{"compound": "ThTe4", "space_group": "P4/nmm", "method": "rev-vdW-DF2", "net magnetic moment μ [μ_B/atom]": 0.0}
{"compound": "Sc4N2S3", "space_group": "C2/m", "method": "r2SCAN+rVV10", "net magnetic moment μ [μ_B/atom]": 0.0}